Within mBEEF, BaPt₄B₄ (I4/m, tetragonal) (remark: doubtful: it includes the strain energy of another functional's geometry) is found to have a heat of formation of -0.4 eV per atom.
Neutral hydrogen at an interstitial site (Hᵢ) in Sn₃Ge₅ (P4̄m2, tetragonal) (32-atom supercell) was studied in HSE06, where its DOS near EF (about ±0.4 eV) equals 0.108 states/eV per atom.